DFT results

Crystal & Symmetry & Case & Theory & Binding energy of the lowest direct exciton [eV] & Energy of the lowest bright exciton [eV] & Refractive index at 589 nm with excitons \\
\hline
Sc$_2$MoO$_6$ & I$\bar{4}$2m & cell parameters taken from Lu$_2$MoO$_6$ & HSE06+BSE & 1.238 & 3.722 & 2.183 \\